{"compound": "Al1 B8 Mg2 Ta1", "space_group": "P6/mmm", "system": "neutral tantalum vacancy, 48-atom cell", "method": "r2SCAN", "mean radial displacement of the defect's first coordination shell (positive outward) [Å]": -0.061, "largest host-atom relaxation distance [Å]": 0.106}
{"compound": "Cd3ZnSTe3", "space_group": "Amm2", "system": "neutral Zn-on-Cd antisite (next to 1 S and 3 Te), 32-atom cell", "method": "HSE06", "mean radial displacement of the defect's first coordination shell (positive outward) [Å]": -0.141, "largest host-atom relaxation distance [Å]": 0.151}
{"compound": "In2Ga3P3S3", "space_group": "Pm", "system": "neutral P vacancy (next to 4 Ga), 33-atom cell", "method": "r2SCAN", "mean radial displacement of the defect's first coordination shell (positive outward) [Å]": -0.211, "largest host-atom relaxation distance [Å]": 0.551}
{"compound": "Al6 Ir1 Si2", "space_group": "P31m", "system": "neutral iridium antisite on the aluminum site (4-fold site), 27-atom cell", "method": "r2SCAN", "mean radial displacement of the defect's first coordination shell (positive outward) [Å]": 0.107, "largest host-atom relaxation distance [Å]": 0.370}
{"compound": "Co6 Mo1 Ti1", "space_group": "P4/mmm", "system": "neutral molybdenum antisite on the titanium site, 32-atom cell", "method": "PBEsol", "mean radial displacement of the defect's first coordination shell (positive outward) [Å]": -0.013, "largest host-atom relaxation distance [Å]": 0.018}
{"compound": "Ga1 Sr1 Y1", "space_group": "P4/nmm", "system": "neutral yttrium vacancy, 24-atom cell", "method": "r2SCAN", "mean radial displacement of the defect's first coordination shell (positive outward) [Å]": 0.104, "largest host-atom relaxation distance [Å]": 0.201}
{"compound": "Al4 Ca2 Cu1 Ga3", "space_group": "P4̄m2", "system": "neutral gallium vacancy (5-fold site), 30-atom cell", "method": "r2SCAN", "mean radial displacement of the defect's first coordination shell (positive outward) [Å]": -0.119, "largest host-atom relaxation distance [Å]": 0.220}
{"compound": "Mo2 S3 Se1", "space_group": "R3m", "system": "neutral molybdenum vacancy (site 1 of 4), 36-atom cell", "method": "r²SCAN+D3(BJ)", "mean radial displacement of the defect's first coordination shell (positive outward) [Å]": 0.019, "largest host-atom relaxation distance [Å]": 0.350}
{"compound": "F8 Mn3 Zn1", "space_group": "C222", "system": "neutral fluorine vacancy (site 2 of 3), 36-atom cell", "method": "HSE06", "remark": "not the ground state", "mean radial displacement of the defect's first coordination shell (positive outward) [Å]": -0.068, "largest host-atom relaxation distance [Å]": 0.108}
{"compound": "GaAl2BP4", "space_group": "P3m1", "system": "neutral B vacancy, 32-atom cell", "method": "r2SCAN", "remark": "doubtful: the cell, or its vacuum, may be too small for this result", "mean radial displacement of the defect's first coordination shell (positive outward) [Å]": 0.324, "largest host-atom relaxation distance [Å]": 0.806}
{"compound": "C5 Ti3 V1 W1", "space_group": "R3m", "system": "neutral vanadium vacancy, 40-atom cell", "method": "r2SCAN", "mean radial displacement of the defect's first coordination shell (positive outward) [Å]": 0.039, "largest host-atom relaxation distance [Å]": 0.084}
{"compound": "NaGaAs", "space_group": "C2/m", "system": "neutral Ga vacancy, 36-atom cell", "method": "r2SCAN", "mean radial displacement of the defect's first coordination shell (positive outward) [Å]": 0.167, "largest host-atom relaxation distance [Å]": 0.414}
{"compound": "Au1 Pd1 Rh1 Zr1", "space_group": "Pmmm", "system": "neutral gold antisite on the palladium site, 32-atom cell", "method": "r2SCAN", "mean radial displacement of the defect's first coordination shell (positive outward) [Å]": 0.023, "largest host-atom relaxation distance [Å]": 0.051}
{"compound": "Sc2PtSn", "space_group": "P21/m", "system": "neutral Sc vacancy (next to 4 Pt, 5 Sc and 3 Sn), 32-atom cell", "method": "r2SCAN", "mean radial displacement of the defect's first coordination shell (positive outward) [Å]": -0.069, "largest host-atom relaxation distance [Å]": 0.261}
{"compound": "Ga2 Mg1 Rh4 Zn1", "space_group": "P4/mmm", "system": "neutral gallium vacancy (site 2 of 2), 32-atom cell", "method": "r2SCAN", "mean radial displacement of the defect's first coordination shell (positive outward) [Å]": 0.033, "largest host-atom relaxation distance [Å]": 0.059}
{"compound": "Co3 Ru1 Si4", "space_group": "P4/mmm", "system": "neutral ruthenium antisite on the cobalt site (site 2 of 2), 32-atom cell", "method": "PBEsol", "mean radial displacement of the defect's first coordination shell (positive outward) [Å]": 0.068, "largest host-atom relaxation distance [Å]": 0.103}
{"compound": "Co1 Ge4 Mo1", "space_group": "Pmc2₁", "system": "neutral molybdenum vacancy, 24-atom cell", "method": "r2SCAN", "mean radial displacement of the defect's first coordination shell (positive outward) [Å]": -0.098, "largest host-atom relaxation distance [Å]": 0.536}
{"compound": "VCrPd14", "space_group": "P4/mmm", "system": "neutral V-on-Pd antisite (site 3 of 5), 32-atom cell", "method": "PBEsol", "remark": "doubtful", "mean radial displacement of the defect's first coordination shell (positive outward) [Å]": -0.045, "largest host-atom relaxation distance [Å]": 0.070}
{"compound": "Hf1 S3 Se5 Sn3", "space_group": "P3m1", "system": "neutral tin antisite on the selenium site (site 3 of 5), 36-atom cell", "method": "rVV10", "mean radial displacement of the defect's first coordination shell (positive outward) [Å]": 0.264, "largest host-atom relaxation distance [Å]": 1.256}
{"compound": "elemental iodine", "space_group": "Cmcm", "system": "neutral iodine vacancy (site 2 of 2), 32-atom cell", "method": "r²SCAN+D3(BJ)", "mean radial displacement of the defect's first coordination shell (positive outward) [Å]": -0.727, "largest host-atom relaxation distance [Å]": 0.919}
{"compound": "Ca1 In1 Mg1", "space_group": "P31m", "system": "neutral calcium antisite on the magnesium site, 27-atom cell", "method": "r2SCAN", "mean radial displacement of the defect's first coordination shell (positive outward) [Å]": 0.067, "largest host-atom relaxation distance [Å]": 0.170}
{"compound": "Cd2 O1 S1", "space_group": "Cmc2₁", "system": "neutral sulfur vacancy, 32-atom cell", "method": "r2SCAN", "mean radial displacement of the defect's first coordination shell (positive outward) [Å]": -0.185, "largest host-atom relaxation distance [Å]": 0.559}
{"compound": "FeB2O4", "space_group": "C2/c", "system": "neutral O vacancy (3-fold site), 28-atom cell", "method": "HSE06", "remark": "not the ground state", "mean radial displacement of the defect's first coordination shell (positive outward) [Å]": -0.177, "largest host-atom relaxation distance [Å]": 0.239}
{"compound": "ZrTi2NiSi4", "space_group": "Pm", "system": "neutral Zr vacancy, 32-atom cell", "method": "r2SCAN", "mean radial displacement of the defect's first coordination shell (positive outward) [Å]": -0.145, "largest host-atom relaxation distance [Å]": 1.267}
{"compound": "Ge3 La2 Mg1 Ni4", "space_group": "P4̄m2", "system": "neutral nickel antisite on the lanthanum site, 30-atom cell", "method": "r2SCAN", "mean radial displacement of the defect's first coordination shell (positive outward) [Å]": -0.054, "largest host-atom relaxation distance [Å]": 0.285}
{"compound": "Al12 Ni1 Ru1", "space_group": "Amm2", "system": "neutral aluminum vacancy (next to 10 Al and 1 Ru), 42-atom cell", "method": "r2SCAN", "mean radial displacement of the defect's first coordination shell (positive outward) [Å]": -0.115, "largest host-atom relaxation distance [Å]": 0.393}
{"compound": "S5 Se5 Ta2 W3", "space_group": "Cm", "system": "neutral sulfur vacancy (site 2 of 5), 30-atom cell", "method": "r²SCAN+D3(BJ)", "mean radial displacement of the defect's first coordination shell (positive outward) [Å]": -0.051, "largest host-atom relaxation distance [Å]": 0.135}
{"compound": "MoGa3", "space_group": "P42/mnm", "system": "neutral Ga-on-Mo antisite, 32-atom cell", "method": "r2SCAN", "mean radial displacement of the defect's first coordination shell (positive outward) [Å]": 0.086, "largest host-atom relaxation distance [Å]": 0.273}
{"compound": "In2 S7 Sn3", "space_group": "P2₁/m", "system": "neutral sulfur vacancy (site 2 of 7), 48-atom cell", "method": "HSE06", "mean radial displacement of the defect's first coordination shell (positive outward) [Å]": 0.127, "largest host-atom relaxation distance [Å]": 1.010}
{"compound": "Ag5 Cu1 Sc6", "space_group": "Immm", "system": "neutral silver vacancy (next to 6 Ag and 8 Sc), 24-atom cell", "method": "r2SCAN", "mean radial displacement of the defect's first coordination shell (positive outward) [Å]": -0.002, "largest host-atom relaxation distance [Å]": 0.088}
{"compound": "Nb1 Ta5 Ti2", "space_group": "I4/mmm", "system": "neutral tantalum vacancy (next to 8 Ta), 32-atom cell", "method": "r2SCAN", "mean radial displacement of the defect's first coordination shell (positive outward) [Å]": -0.186, "largest host-atom relaxation distance [Å]": 0.189}
{"compound": "Mo1 Ta3 Zn8", "space_group": "P3m1", "system": "neutral zinc vacancy (site 3 of 4), 36-atom cell", "method": "r2SCAN", "mean radial displacement of the defect's first coordination shell (positive outward) [Å]": -0.046, "largest host-atom relaxation distance [Å]": 0.233}